Simulation summary

Crystal, Space group, System, Functional, Remark, Theoretical band gap [eV]
Ba₂LaRuS₅O, No. 107, -, hybrid DFT (HSE06), not the ground state; doubtful, 0.23
V2Ga, -, "(110) film, about 11 Å thick, with Al for the outermost Ga", DFT (r2SCAN), -, 0.00
Hf₆PdGa₂, No. 189, -, mBEEF, -, 0.00
La₄AsTe₃(101̄0) surface, No. 166, film 5.1 angstroms in thickness, hybrid DFT (HSE06), -, 0.00
Sc₄CN(010) surface, No. 12, film 9.7 angstroms in thickness, hybrid DFT (HSE06), -, 0.00
Tl₂ZnF₄(100) surface, No. 139, film 6.2 angstroms in thickness, DFT (LDA), -, 2.75
Cu₂CrS₄, No. 111, "ultrathin sheet, 2L", rVV10, -, 0.28
As3Te4, C2/m, -, rev-vdW-DF2, -, 0.00